DFT results

Q: What does DFT-r2SCAN give for a Ga dangling bond (backed by two As and one O) with Si in place of the Ga near the interface of Al2O3 on Ga-terminated GaAs(001) (0.7 Å into the GaAs from interface 1, the upper cation-terminated (001) face of GaAs against Al2O3) (remark: one site in one model; shallow levels aren't counted)?
A: The equilibrium trap charge state with the Fermi level at Ev of GaAs is 1 e and the stable defect charge state at EF = EC of GaAs is 0.00 e.

Task: estimate the DFT-HSE06 result for an As vacancy near the interface of HfO2 on Ga-terminated GaAs(001) (4.7 Å into the GaAs from interface 1, the upper cation-terminated (001) face of GaAs against HfO2, at a site bonded to 4 Ga) (remark: one site in one model; shallow levels aren't counted; the defect moves or rebonds away from this site).
Answer: equilibrium trap charge state with the Fermi level at Ev of GaAs 1 e and stable defect charge state at EF = EC of GaAs -3 e